Simulation summary

compound	method	remark	result
film of orthorhombic Co2Si(001) on rhombohedral KDyS2(10-14)	r2SCAN+rVV10	this method failed a lab check: work of separation	work of separation 1.01 J/m²
CuAl on ZnO(0001)	r2SCAN	-	interface energy -2.57 J/m²